First-principles data

Compound, Symmetry, Case, Functional, Remark, Result
Ta, Im-3m, dissolved Li, optB86b-vdW on r2SCAN geometries, the same calculation in r2SCAN missed its lab check; this route is in doubt, "equilibrium activation enthalpy of interstitial diffusion, with its most stable site as the zero of energy 2.47 eV"
RhSi, Pnma, "dissolved Mg, rich limits set by the pure elements or spontaneous vacancies, ignoring other compounds", r2SCAN, not checked against measurements, "equilibrium interstitial diffusion activation energy Q in the Rh-rich limit, measured from its lowest-energy site 3.74 eV; equilibrium interstitial diffusion activation energy Q in the Si-rich limit, measured from its lowest-energy site 3.11 eV"
Ti5Si3, "P63/mcm, hexagonal", "Ir impurity, rich limits from the elemental reference phases or the onset of spontaneous vacancy formation, neglecting secondary compound phases", optB86b-vdW on r2SCAN geometries, not checked against measurements; this route is in doubt, "equilibrium interstitial diffusion activation energy Q in the Ti-rich limit, measured from its lowest-energy site 2.12 eV; equilibrium interstitial diffusion activation energy Q in the Si-rich limit, measured from its lowest-energy site 2.04 eV"
TaN, "P-62m, hexagonal", "Fe impurity, rich limits from the elemental reference phases or the onset of spontaneous vacancy formation, neglecting secondary compound phases", RPBE on r2SCAN geometries, not checked against measurements; may not be converged with the cell's size; this route is in doubt, "equilibrium interstitial diffusion activation energy Q in the Ta-rich limit, measured from its lowest-energy site 5.17 eV; equilibrium interstitial diffusion activation energy Q in the N-rich limit, measured from its lowest-energy site 7.14 eV"
NbSi2, "P6222, hexagonal", "Cu impurity, rich limits from the elemental reference phases or the onset of spontaneous vacancy formation, neglecting secondary compound phases", r2SCAN, not checked against measurements, "equilibrium interstitial diffusion activation energy Q in the Nb-rich limit, measured from its lowest-energy site 3.29 eV; equilibrium interstitial diffusion activation energy Q in the Si-rich limit, measured from its lowest-energy site 2.48 eV"
Nb2N, "P-31m, trigonal", "Be impurity, rich limits from the elemental reference phases or the onset of spontaneous vacancy formation, neglecting secondary compound phases", PBEsol on r2SCAN geometries, not checked against measurements, "equilibrium interstitial diffusion activation energy Q in the Nb-rich limit, measured from its lowest-energy site 3.01 eV; equilibrium interstitial diffusion activation energy Q in the N-rich limit, measured from its lowest-energy site 3.29 eV"
W2C, P-31m, "dissolved Ga, rich limits set by the pure elements or spontaneous vacancies, ignoring other compounds", RPBE on r2SCAN geometries, not checked against measurements, "equilibrium interstitial diffusion activation energy Q in the W-rich limit, measured from its lowest-energy site 4.33 eV; equilibrium interstitial diffusion activation energy Q in the C-rich limit, measured from its lowest-energy site 4.38 eV"
Mo2C, Pbcn, "dissolved Ir, rich limits set by the pure elements or spontaneous vacancies, ignoring other compounds", RPBE on r2SCAN geometries, "not checked against measurements; a lower, disordered structure isn't counted; this route is in doubt", "equilibrium interstitial diffusion activation energy Q in the Mo-rich limit, measured from its lowest-energy site 5.06 eV; equilibrium interstitial diffusion activation energy Q in the C-rich limit, measured from its lowest-energy site 5.34 eV"
Pd2Si, P-62m, "dissolved Au, rich limits set by the pure elements or spontaneous vacancies, ignoring other compounds", PBEsol on r2SCAN geometries, not checked against measurements; this route is in doubt, "equilibrium interstitial diffusion activation energy Q in the Pd-rich limit, measured from its lowest-energy site 4.51 eV; equilibrium interstitial diffusion activation energy Q in the Si-rich limit, measured from its lowest-energy site 4.75 eV"
MoN, "Pnma, orthorhombic", "Ge impurity, rich limits from the elemental reference phases or the onset of spontaneous vacancy formation, neglecting secondary compound phases", PBEsol on r2SCAN geometries, "not checked against measurements; the perfect host can distort, which makes this less sure; this route is in doubt", "equilibrium interstitial diffusion activation energy Q in the Mo-rich limit, measured from its lowest-energy site 6.68 eV; equilibrium interstitial diffusion activation energy Q in the N-rich limit, measured from its lowest-energy site 7.75 eV"
IrO2, "P42/mnm, tetragonal", "Si impurity, rich limits from the elemental reference phases or the onset of spontaneous vacancy formation, neglecting secondary compound phases", r2SCAN, not checked against measurements, "equilibrium interstitial diffusion activation energy Q in the Ir-rich limit, measured from its lowest-energy site 6.01 eV; equilibrium interstitial diffusion activation energy Q in the O-rich limit, measured from its lowest-energy site 8.87 eV"
Ni3Si, Pm-3m, "dissolved Al, rich limits set by the pure elements or spontaneous vacancies, ignoring other compounds", optB86b-vdW on r2SCAN geometries, "not checked against measurements; a lower, disordered structure isn't counted; this route is in doubt", "equilibrium interstitial diffusion activation energy Q in the Ni-rich limit, measured from its lowest-energy site 5.41 eV; equilibrium interstitial diffusion activation energy Q in the Si-rich limit, measured from its lowest-energy site 4.68 eV"
HfB2, "P6/mmm, hexagonal", "Be impurity, rich limits from the elemental reference phases or the onset of spontaneous vacancy formation, neglecting secondary compound phases", r2SCAN, not checked against measurements; may not be converged with the cell's size; this route is in doubt, "equilibrium interstitial diffusion activation energy Q in the Hf-rich limit, measured from its lowest-energy site 8.88 eV; equilibrium interstitial diffusion activation energy Q in the B-rich limit, measured from its lowest-energy site 7.27 eV"
TiN, "Fm-3m, cubic", "Sb impurity, rich limits from the elemental reference phases or the onset of spontaneous vacancy formation, neglecting secondary compound phases", optB86b-vdW on r2SCAN geometries, not checked against measurements, "equilibrium interstitial diffusion activation energy Q in the Ti-rich limit, measured from its lowest-energy site 9.56 eV; equilibrium interstitial diffusion activation energy Q in the N-rich limit, measured from its lowest-energy site 12.07 eV"
HfN, Fm-3m, "dissolved Sb, rich limits set by the pure elements or spontaneous vacancies, ignoring other compounds", PBEsol on r2SCAN geometries, not checked against measurements, "equilibrium interstitial diffusion activation energy Q in the Hf-rich limit, measured from its lowest-energy site 9.50 eV; equilibrium interstitial diffusion activation energy Q in the N-rich limit, measured from its lowest-energy site 11.37 eV"
TiSi, "Pnma, orthorhombic", "Cu impurity, rich limits from the elemental reference phases or the onset of spontaneous vacancy formation, neglecting secondary compound phases", PBEsol on r2SCAN geometries, not checked against measurements, "equilibrium interstitial diffusion activation energy Q in the Ti-rich limit, measured from its lowest-energy site 4.98 eV; equilibrium interstitial diffusion activation energy Q in the Si-rich limit, measured from its lowest-energy site 3.44 eV"
V2N, "P-31m, trigonal", "Ge impurity, rich limits from the elemental reference phases or the onset of spontaneous vacancy formation, neglecting secondary compound phases", r2SCAN, not checked against measurements, "equilibrium interstitial diffusion activation energy Q in the V-rich limit, measured from its lowest-energy site 3.87 eV; equilibrium interstitial diffusion activation energy Q in the N-rich limit, measured from its lowest-energy site 4.90 eV"